{"formula": "Y3Pt2Ni", "case": "(110) film, about 12 Å thick ({110} on the underlying cubic axes), with Co for the outermost Pt", "xc": "HSE03", "calculated Eg [eV]": 0.00}